Computed values

| formula | symmetry | case | theory | remark | result |
|---|---|---|---|---|---|
| Ba2OsHO6 | Cm | neutral O vacancy (site 4 of 5), 30-atom cell | DFT-r2SCAN | not the ground state | mean outward shift of the defect site's first shell of neighbours 0.068 Å; largest shift of a host atom 0.327 Å |
| Pd4Au3In2 | C2/m | - | DFT-HSE06 | - | volume 16.9 Å³/atom |